Computed values

Q: What does r2SCAN give for a Fe_V center in Cs2F6V in Fm-3m (1-in-4 replacement)?
A: The total spin magnetic moment of the cell is 7 μB and the maximum local spin moment is 4.152 μB.

Task: estimate the HLE17 result for a Dy_Lu center in scheelite lutetium vanadate (1-in-4 replacement).
Answer: total spin magnetic moment of the cell 5 μB and maximum local spin moment 4.665 μB

Q: What does r2SCAN+rVV10 give for a Co_S^{0} center in CoCs2FS2 in P-3m1 (24-site supercell) (remark: doubtful)?
A: The total spin magnetic moment of the cell is 5 μB and the maximum local spin moment is 1.560 μB.

Task: estimate the PBEsol+SOC result for a W_Cd center in cadmium diarsenide in I4_122 (1-in-8 replacement) (remark: doubtful: the moment doesn't fit the electron count, so bands are partly filled on this k-mesh).
Answer: total spin magnetic moment of the cell 1.091 μB, maximum local spin moment 0.682 μB and largest orbital moment magnitude on any atom 0.049 μB

Q: What does r2SCAN give for a Cu_Mg center (site 2 of 3) in ordered Mg0.625Zn0.375O in R-3m (doped with 6.67% copper)?
A: The total spin magnetic moment of the cell is 1 μB and the maximum local spin moment is 0.687 μB.

Task: estimate the r2SCAN result for a Co_Mo center in scheelite-type strontium molybdate(VI) (doped with 12.5% cobalt) (remark: doubtful: the run may have ended in a false, metastable or unconverged electronic or spin state).
Answer: total spin magnetic moment of the cell 3 μB and maximum local spin moment 1.754 μB

Task: estimate the r2SCAN result for a Va_Co^{0} center in Br3CoFr in P6_3/mmc (30-site supercell).
Answer: total spin magnetic moment of the cell 17 μB and maximum local spin moment 2.691 μB

Task: estimate the PBEsol result for an Ir_Al center in chalcopyrite silver thioaluminate (1-in-8 replacement).
Answer: total spin magnetic moment of the cell 2 μB and maximum local spin moment 0.788 μB

Q: What does r2SCAN give for a Va_Y^{0} center (site 4 of 4) in InN8Sc3Y4 in R3m (48-site supercell) (remark: doubtful: the moment doesn't fit the electron count, so bands are partly filled on this k-mesh)?
A: The total spin magnetic moment of the cell is 2.125 μB and the maximum local spin moment is 0.355 μB.

Task: estimate the PBEsol result for a Se_Br center (site 1 of 4) in cesium tetrabromothallate in P2_12_12_1 (doped with 3.12% selenium).
Answer: total spin magnetic moment of the cell 1 μB and maximum local spin moment 0.443 μB

Task: estimate the PBEsol result for an I_Se center in AcKSeTe in R3m (1-in-7 replacement) (remark: doubtful).
Answer: total spin magnetic moment of the cell 0.163 μB and maximum local spin moment 0.008 μB

Task: estimate the r2SCAN+D3(BJ)-ATM result for a neutral P vacancy (next to 1 Al and 3 In) in In5Al3P3As5 in Pm (32-atom cell) (remark: doubtful).
Answer: total spin magnetic moment of the cell 0.333 μB and maximum local spin moment 0.037 μB

Task: estimate the LDA result for a Bi_Te center (site 4 of 4) in ordered Hg0.25Zn0.75Te in R3m (1-in-16 replacement) (remark: doubtful: the moment doesn't fit the electron count, so bands are partly filled on this k-mesh).
Answer: total spin magnetic moment of the cell 0.509 μB and maximum local spin moment 0.153 μB

Q: What does r2SCAN give for a Ta_Mo center in FInMoO4 in C2/m (1-in-4 replacement)?
A: The total spin magnetic moment of the cell is 1 μB and the maximum local spin moment is 0.324 μB.

Q: What does r2SCAN+rVV10 give for an Al_Fe center in iron(II) sulphate in Pnma (1-in-8 replacement)?
A: The total spin magnetic moment of the cell is 27 μB and the maximum local spin moment is 3.468 μB.

Q: What does AM05 give for a Sn_As center (site 1 of 2) in Al2As3In2P in Amm2 (1-in-12 replacement) (remark: doubtful)?
A: The total spin magnetic moment of the cell is 0.004 μB and the maximum local spin moment is 0.001 μB.

Task: estimate the LDA result for an Ag_Cd center (next to 1 S and 3 Se) in Cd5HgS2Se4 in P3 (1-in-15 replacement) (remark: doubtful: the moment doesn't fit the electron count, so bands are partly filled on this k-mesh).
Answer: total spin magnetic moment of the cell 0.500 μB and maximum local spin moment 0.064 μB

Task: estimate the r2SCAN result for Te substituting for Cl in KO2Cl in Cmcm (1 in 8).
Answer: total spin magnetic moment of the cell 1 μB

Task: estimate the PBEsol result for a Pd_Al center in rhombohedral lanthanum aluminium oxide in R-3c (1-in-8 replacement).
Answer: total spin magnetic moment of the cell 0.999 μB and maximum local spin moment 0.565 μB

Q: What does r2SCAN give for Pt substituting for Al (site 2 of 2) in CaAl2O4 in P21/m (12.5% Pt)?
A: The total spin magnetic moment of the cell is 1 μB and the maximum local spin moment is 0.545 μB.

Task: estimate the MS1 result for a Va_F^{0} center in CaF6Rb2Zn in Fm-3m (40-site supercell).
Answer: total spin magnetic moment of the cell 1 μB and maximum local spin moment 0.192 μB

Task: estimate the PBEsol result for a neutral Sc vacancy (site 3 of 3) in Sc5In3N8 in Amm2 (32-atom cell) (remark: doubtful).
Answer: total spin magnetic moment of the cell 0.082 μB and maximum local spin moment 0.010 μB

Task: estimate the LDA+U result for a Cu_Si center in tribarium silicate in I4/mcm (1-in-4 replacement).
Answer: total spin magnetic moment of the cell 2.996 μB and maximum local spin moment 0.889 μB

Task: estimate the LDA result for a K_i^{0} center in CdK2S4Sn in C2 (32-site supercell) (remark: doubtful: the moment doesn't fit the electron count, so bands are partly filled on this k-mesh).
Answer: total spin magnetic moment of the cell 0.749 μB and maximum local spin moment 0.196 μB

Task: estimate the PBEsol result for an O_F center (site 3 of 3) in F5GaSr in C2/c (1-in-20 replacement).
Answer: total spin magnetic moment of the cell 1 μB and maximum local spin moment 0.805 μB

Task: estimate the rSCAN result for a Va_Bi^{0} center (site 2 of 3) in Bi3SbSeTe5 in Cm (30-site supercell) (remark: doubtful: the moment doesn't fit the electron count, so bands are partly filled on this k-mesh).
Answer: total spin magnetic moment of the cell 1.236 μB and maximum local spin moment 0.146 μB

Q: What does N12 give for a Zn_Cu center in CuRb2Se4Ta in P-1 (1-in-4 replacement)?
A: The total spin magnetic moment of the cell is 0.995 μB and the maximum local spin moment is 0.217 μB.

Task: estimate the rev-vdW-DF2 result for a Va_Ca^{0} center in scheelite-type calcium selenate (24-site supercell).
Answer: total spin magnetic moment of the cell 2 μB and maximum local spin moment 0.257 μB

Q: What does r2SCAN give for an In_Si center (site 5 of 7) in 21R-carborundum (doped with 14.3% indium) (remark: doubtful)?
A: The total spin magnetic moment of the cell is 0.235 μB and the maximum local spin moment is 0.155 μB.

Task: estimate the PBEsol result for Mn substituting for In in zinc-blende InAs in F-43m (12.5% Mn).
Answer: total spin magnetic moment of the cell 4 μB and maximum local spin moment 3.615 μB

Q: What does PBEsol give for a Va_Si^{0} center in Ge2HfO8Si in Pm (48-site supercell) (remark: doubtful: the moment doesn't fit the electron count, so bands are partly filled on this k-mesh)?
A: The total spin magnetic moment of the cell is 3.858 μB and the maximum local spin moment is 0.514 μB.

Q: What does r2SCAN+rVV10 give for a Va_O^{0} center (site 2 of 5) in CrO5P in Cc (28-site supercell)?
A: The total spin magnetic moment of the cell is 6 μB and the maximum local spin moment is 2.390 μB.